{"formula": "triclinic ZnInAlTeSe₃", "sg": "No. 1", "xc": "r2SCAN+rVV10", "zinc electric field gradient (V_zz) [×10²¹ V/m²]": 0.89, "EFG asymmetry (Zn)": 0.60, "abs(C_Q) for Zn [MHz]": 2.61, "highest Zn NQR frequency [MHz]": 0.739, "indium electric field gradient (V_zz) [×10²¹ V/m²]": -1.53, "EFG asymmetry (In)": 0.96}
{"formula": "monoclinic Sc₃Ga₂Al₄", "sg": "No. 12", "xc": "DFT-r2SCAN", "number of electrons in occupied 3d states per Sc atom": 2.0, "occupied Sc 3d band center relative to the Fermi level [eV]": -1.80, "number of electrons in occupied 4s states per Ga atom": 1.0, "occupied Ga 4s band center relative to the Fermi level [eV]": -7.29, "number of electrons in occupied 4p states per Ga atom": 2.4, "occupied Ga 4p band center relative to the Fermi level [eV]": -3.28}
{"formula": "orthorhombic C₁₂H₈N₂O₄Zn", "sg": "No. 43", "xc": "r2SCAN+rVV10", "m_dh* [m_0]": 8.4, "effective valence band density of states (300 K) [cm^-3]": 6.1e+20, "energy offset between the first and second valence bands [eV]": 0.00}
{"formula": "Ca3Ir2Ga4", "sg": "C2/m", "xc": "DFT-r2SCAN", "ρλ along the worst axis [×10⁻¹⁶ Ω m²]": 54.5}
{"formula": "orthorhombic CaNiSb", "sg": "No. 62", "xc": "DFT-r2SCAN", "volume [Å³ per atom]": 20.6}
{"formula": "rhombohedral Zn₃Al₂Se₆", "sg": "No. 146", "xc": "DFT-r2SCAN", "electron band mass [m_0]": 0.18}
{"formula": "rhombohedral Cu₂NiTi₃S₈", "sg": "No. 166", "xc": "DFT-r2SCAN", "abs(C_Q) for Ni [MHz]": 2.62, "highest Ni NQR frequency [MHz]": 1.31, "titanium electric field gradient (V_zz) [×10²¹ V/m²]": 1.78, "EFG asymmetry (Ti)": 0.56, "abs(C_Q) for Ti [MHz]": 10.6, "highest Ti NQR frequency [MHz]": 2.20}
{"formula": "monoclinic KNaCe₂Se₄", "sg": "No. 10", "xc": "r2SCAN+rVV10", "potassium electric field gradient (V_zz) [×10²¹ V/m²]": -0.54, "EFG asymmetry (K)": 0.34, "abs(C_Q) for K [MHz]": 0.791, "highest K NQR frequency [MHz]": 0.403, "sodium electric field gradient (V_zz) [×10²¹ V/m²]": -0.171, "EFG asymmetry (Na)": 0.45}